Formula, Space group, Theory, Remark, Result
tantalum oxynitride (11-1) (P21/c) deposited on zirconia(11-1) (P21/c), -, r2SCAN+rVV10, -, ideal work of separation (W_sep) 3.11 J/m2; shortest nearest-neighbor distance across the interface 1.97 Å; interfacial dipole 0.453 eV
monolayer PtTe2 on Cd(0001), -, r2SCAN+rVV10, -, work of adhesion W_adh for rigid separation 0.562 J/m2; out-of-plane spacing between the 2D layer and the electrode 3.12 Å; work function Φ of the contact 3.99 eV; sheet-induced vacuum level shift 0.442 eV
β-Al0.5In0.25Ga1.25O3/β-In0.25Al0.75GaO3 heterojunction on β-Al0.75Ga1.25O3(−201), -, a dielectric-dependent hybrid with spin–orbit coupling, -, conduction-band offset (β-In0.25Al0.75GaO3 minus β-Al0.5In0.25Ga1.25O3) 0.254 eV; calculated band gap E_g of β-Al0.5In0.25Ga1.25O3 5.25 eV; calculated band gap E_g of β-In0.25Al0.75GaO3 5.62 eV
palladium/indium arsenide (110) Schottky contact, -, r2SCAN with HSE06 band edges, this method failed a lab check: a barrier's change between two contacts on one III–V crystal; this method failed a lab check: a barrier's change between two nitrides or other such compounds on Si or Ge, E_c − E_F at the interface -0.320 eV; E_F − E_v at the interface 0.570 eV
Al0.5Si0.5O1.07N0.46/4H-SiC stack, -, dielectric-dependent PBE0, a learned potential made the glass, calculated insulator bandgap E_g 6.42 eV
beryllium oxide (11-20) (P63mc) deposited on germanium(100) (Fd-3m), -, r2SCAN+rVV10, -, ideal work of separation (W_sep) 0.425 J/m2; shortest nearest-neighbor distance across the interface 2.25 Å; interfacial dipole -0.505 eV
calcium magnesium nitride (0001) (P-3m1) deposited on SrMg2N2(0001) (P-3m1), -, r2SCAN+rVV10, -, ideal work of separation (W_sep) 2.36 J/m2; shortest nearest-neighbor distance across the interface 2.22 Å; interfacial dipole 0.156 eV
Hf4C3N, R-3m, DFT (r2SCAN), -, shear modulus μ 201 GPa; Young's modulus E 476 GPa
β-Al0.25In0.25Ga1.5O3/β-Al1.25In0.25Ga0.5O3 heterojunction on β-Al0.5Ga1.5O3(−201), -, a dielectric-dependent hybrid with spin–orbit coupling, this method failed a lab check: barrier for holes, valence-band offset (β-Al0.25In0.25Ga1.5O3 minus β-Al1.25In0.25Ga0.5O3) 0.240 eV
thorium mononitride (100) (Fm-3m) deposited on cobalt(100) (Fm-3m), -, r2SCAN+rVV10, -, ideal work of separation (W_sep) 2.74 J/m2; shortest nearest-neighbor distance across the interface 3.03 Å; work function difference (ThN minus Co) -1.66 eV
AuSn(0001) (P63/mmc) deposited on molybdenum trioxide (100) (Pnma), -, r2SCAN+rVV10, -, shortest nearest-neighbor distance across the interface 2.10 Å; interfacial dipole -2.35 eV
yttrium phosphide (100) (Fm-3m) deposited on strontium stannate (010) (Pnma), -, r2SCAN+rVV10, -, shortest nearest-neighbor distance across the interface 2.37 Å; interfacial dipole 0.694 eV
lead selenide (110) (Fm-3m) deposited on zinc telluride (110) (F-43m), -, r2SCAN+rVV10, -, ideal work of separation (W_sep) 0.784 J/m2; shortest nearest-neighbor distance across the interface 2.46 Å; interfacial dipole -0.588 eV
calcium zirconate (010) (Pnma) on a lead titanate (100) (Pm-3m) substrate, -, r2SCAN+rVV10 with HSE06 band edges, -, valence-band offset (CaZrO3 minus PbTiO3) -1.07 eV; conduction-band offset (CaZrO3 minus PbTiO3) 1.86 eV
"SRO(100) (Pnma) deposited on zinc sulfide (110) (F-43m), fit 2", -, r2SCAN+rVV10, this method failed a lab check: work of separation, ideal work of separation (W_sep) 1.34 J/m2
silver indium selenide (103) (I-42d) deposited on copper indium telluride (103) (I-42d), -, r2SCAN+rVV10, -, ideal work of separation (W_sep) 1.27 J/m2; shortest nearest-neighbor distance across the interface 2.42 Å; interfacial dipole 0.651 eV